First-principles data

At the HSE06 level, CaHf2O5 (Cmcm, no. 63) shows a theoretical VBM–CBM gap of 6.46 eV.

At the LDA level, BaB6 (Pm-3m) shows a theoretical VBM–CBM gap of 0.00 eV.

At the LDA level, In4S3Se3 (R32, no. 155) shows a theoretical VBM–CBM gap of 0.00 eV.

At the HSE06@PBE level, Sr2OF2 (Cmmm, no. 65) shows a theoretical VBM–CBM gap of 4.48 eV.